Computed values

G0W0@ωB97X-D3(BJ)//ωB97X-D3(BJ) predicts that gaseous Si(OMe)3(Me-amd) (name: (N,N'-dimethylacetamidinato)trimethoxysilane) (remark: not checked against measurements) has an IE of occupied level 24, numbered from the top with degenerate levels merged of 21.4 eV, an IE of occupied level 25, numbered from the top with degenerate levels merged of 22.0 eV, an IE of occupied level 26, numbered from the top with degenerate levels merged of 22.4 eV, an IE of occupied level 27, numbered from the top with degenerate levels merged of 23.0 eV, an IE of occupied level 28, numbered from the top with degenerate levels merged of 23.8 eV and an IE of occupied level 29, numbered from the top with degenerate levels merged of 26.8 eV.